DFT results

double perovskite Ba₂CdWO₆ (Fm3̄m) / DFT (PBE) / computed energy gap 3.21 eV